DFT results

the reaction ZnHCl(g) + e⁻ → ZnH(g) + Cl⁻(g) was studied in r2SCAN-D4//ωB97X-D3(BJ) (remark: not checked against measurements), where its thermodynamic energy threshold E_thr at 0 K equals 1.03 eV.
Within HSE06 ΔSCF, a Si atom (bonded to 3 O at 1.60 to 1.64 Å and 1 Si at 2.42 Å; 1.3 Å from the defect's centre; 3.5 Å into the amorphous SiO2 from the interface) at an O vacancy (charge 0; 3.3 Å into the amorphous SiO2 from the interface) in a stack of orthorhombic Hf0.5Zr0.5O2(100)/amorphous SiO2 stack (remark: atoms' shifts narrowly missed their lab check; one small model of the interface; the alloy is an ordered stand-in; the frozen core made Si's shifts 12% too large in test molecules) is found to have a Si 2p binding energy shift relative to the average inside the defect-free amorphous SiO2 of -0.49 eV.
wurtzite ZnO containing 33.3 at.% magnesium relative to total cations ((0001) film, εxx = εyy = +3%, single SQS cell (Zn32Mg16O48), lowest unconstrained switching pathway found, 48 f.u. switched) was studied in LDA (remark: not checked against measurements), where its polarisation switching barrier equals 45.7 meV per formula unit.
The reaction Si-F + H2O → Si-OH + HF of one molecule with one Si-F bond in fluorinated silica glass (SiOF) at 7 at.% F (simulated as Si36F8O68) (at one 1.58 Å bond picked as typical, with the attacked Si bonded to F at 1.58, O at 1.60, O at 1.62 and O at 1.62 Å, and the leaving F to 1 Si, with the molecule beside it, before it reacts) was studied in r2SCAN+rVV10 (remark: the glass is a bond-switching model), where its separation between the Si under attack and the departing F equals 1.58 Å, its distance from the molecule-derived O to the attacked Si site equals 4.09 Å, its interatomic distance between the reacting molecule's O and the migrating H equals 0.97 Å and its d(F_leaving–H_transferred) equals 2.97 Å.
the reaction cyclo[CH(SiCl)CHCHCHCH]* → cyclo[CH(Si)CHCHCHCH]* + Cl* on Ni/Si-terminated NiSi(010) (axes b < a < c) was studied in RPBE//rev-vdW-DF2 (remark: not checked against measurements), where its reaction energy E_rxn, non-interacting separate adsorbates equals 0.46 eV.
the reaction 6 Al(CH3CH(CH2)CH3)3(g) + 1/2 [ScCl3]2(g) → Al3Sc(s) + 3 Al(CH3CH(CH2)CH3)2Cl(g) + 12 CH3C(CH2)CH3(g) + 6 H2(g) was studied in optB88-vdW//rev-vdW-DF2 (remark: this method missed its lab check, putting depositions too far uphill), where its reaction energy (electronic) equals 8.68 eV, its ΔrG at 200 °C, pi = 1 bar for every gas equals -3.24 eV, its ΔrG at 300 °C, pi = 1 bar for every gas equals -5.36 eV and its ΔrG at 400 °C, pi = 1 bar for every gas equals -7.49 eV.
the gas-phase reaction TaHF4 → TaF4 + H was studied in a collision-limit estimate on r2SCAN-D4//PBE0-D3(BJ) (remark: not checked against measurements), where its log₁₀ of the upper-bound high-pressure-limit rate coefficient in s⁻¹ at 200 °C equals -14.8, its log₁₀ of the upper-bound high-pressure-limit rate coefficient in s⁻¹ at 300 °C equals -9.3 and its log₁₀ of the upper-bound high-pressure-limit rate coefficient in s⁻¹ at 400 °C equals -5.4.
Within HSE06 on r2SCAN+rVV10 geometries, wurtzite ZnO containing 66.7 at.% magnesium relative to total cations ((0001) film, εxx = εyy = -3%, single SQS cell (Mg32Zn16O48), lowest unconstrained switching pathway found, 48 f.u. switched) (remark: not checked against measurements) is found to have a polarisation switching barrier of 61.7 meV per formula unit.
Within HSE06, Mn on La's site in hexagonal La2O3 (P-3m1) (net spin 4 μB at charge 0 and 5 μB at charge -1) (remark: a lower electronic state was found; such energies were too low in their lab check) is found to have a vertical transition energy for radiative electron capture, initial charge state 0 of 0.44 eV and an E_opt (vertical), electron photoionization to the conduction band from charge -1 of 4.83 eV.
the intermediate in the aqueous oxidation of the Si-Si bond of SiH2-SiH2 in the ring SiH2(SiH2)5 (a cluster model of amorphous silicon) by HO2⁻ (3 further explicit waters, etchant at 1 mol/L, multistep oxidation; at this point: adduct) was studied in B3LYP-D4/C-PCM, where its d(Si–Si) for the bond to the leaving group equals 2.366 Å, its Si-O bond length (entering group) equals 1.871 Å and its ∠(new ligand–central atom–leaving group) equals 86 deg.
Cu on the Ga site (CuGa) in beta-Ga2O3 (C2/m) (6-fold O-coordinated Ga site, mean distance 2.00 Å, total magnetic moment 2 μB for q = 0 and 1 μB for q = -1) was studied in HSE06 (remark: from an extrapolated curve; such barriers missed their lab check, and real ones can be far lower), where its classical electron-capture energy barrier from the crossing of the configuration-coordinate curves, initial charge 0 equals 0.34 eV.
Within r2SCAN+rVV10, monoclinic (P21/c) Hf0.5Zr0.5O2 with C on 3.12% of the cation sites (stress-free, one quasi-random Zr16Hf15CO64 cell) is found to have a volumetric mass density of 7.718 g/cm^3 and an effective frequency of the polar phonons of 354 cm-1.